DFT results

formula  space group  system  functional  remark  result
La4Ti3O12  R-3, #148  titanium-site manganese (Mn_Ti) (site 2 of 2), substitution level 1/6  BLYP  -  total spin moment m_s of the cell 3 μB
Ca2MnBr6  -  S substituting for Br (next to 2 Ca and 1 Mn) in a sheet, 1 in 18  HLE17  -  total spin moment m_s of the cell 14 μB; maximum site-projected spin moment 4.610 μB
palmierite-type Ba3P2O8  -  barium-site scandium (Sc_Ba) (6-fold site), Sc doping level: 8.33%  vdW-DF2  -  total spin moment m_s of the cell 0.999 μB
Ru3Rh2Co7  P3m1, #156  rhodium-site platinum (Pt_Rh) (site 2 of 2), Pt doping level: 25%  DFT-r2SCAN  doubtful: differences from other cells or methods may come from unequal k-meshes, smearings or other settings  total spin moment m_s of the cell 28.66 μB
K2Ca2PAs  P4mm, #99  neutral vacant calcium site (Va_Ca), supercell of 24 atoms  SOGGA  -  total spin moment m_s of the cell 2.001 μB; maximum site-projected spin moment 0.194 μB
WMo3S6Te2  P-6m2, #187  neutral vacant sulfur site (Va_S) (site 1 of 3), supercell of 36 atoms  r²SCAN+rVV10  doubtful  total spin moment m_s of the cell 0.296 μB; maximum site-projected spin moment 0.041 μB
H2Cu3O2F4  P2_1/c, #14  neutral vacant oxygen site (Va_O), supercell of 44 atoms  r²SCAN+D3(BJ)  not the ground state  total spin moment m_s of the cell 10 μB; maximum site-projected spin moment 0.743 μB
chalcopyrite silver aluminum sulfide  -  silver-site hafnium (Hf_Ag), substitution level 1/8  DFT-r2SCAN  -  total spin moment m_s of the cell 2.923 μB
scheelite-type barium tungstate  I4_1/a, #88  tungsten-site bismuth (Bi_W), substitution level 1/4  DFT-r2SCAN  -  total spin moment m_s of the cell 1 μB; maximum site-projected spin moment 0.285 μB
Ga4Al3N3P4  Cm, #8  neutral vacant nitrogen site (Va_N) (next to 1 Al and 3 Ga), supercell of 42 atoms  r²SCANh  doubtful  total spin moment m_s of the cell 0.500 μB; maximum site-projected spin moment 0.054 μB
Ga2Al2P3Sb  P3m1, #156  aluminum-site germanium (Ge_Al) (next to 3 P and 1 Sb), Ge doping level: 25%  r²SCAN+D3(BJ)  doubtful  total spin moment m_s of the cell 0.281 μB; maximum site-projected spin moment 0.097 μB
Mg2Cd2S3Se  Cm, #8  neutral vacant magnesium site (Va_Mg) (next to 4 S), supercell of 32 atoms  r²SCAN+rVV10  -  total spin moment m_s of the cell 1.94 μB; maximum site-projected spin moment 0.354 μB
LiMnSb  P4/nmm, #129  neutral antimony on the manganese site (Sb_Mn), supercell of 24 atoms  DFT-r2SCAN  -  total spin moment m_s of the cell 4 μB; maximum site-projected spin moment 4.339 μB
KTiPSe5  P-1, #2  neutral phosphorus on the selenium site (P_Se) (site 4 of 4), supercell of 32 atoms  TASK  -  total spin moment m_s of the cell 1 μB; maximum site-projected spin moment 0.347 μB
WZ indium arsenide  -  indium-site lead (Pb_In), substitution level 1/24  SCAN+rVV10  doubtful  total spin moment m_s of the cell 0.250 μB; maximum site-projected spin moment 0.027 μB
CsNaTiO3  Cmcm, #63  oxygen-site hydrogen (H_O) (6-fold site), substitution level 1/18  DFT-r2SCAN  -  total spin moment m_s of the cell 1 μB; maximum site-projected spin moment 0.639 μB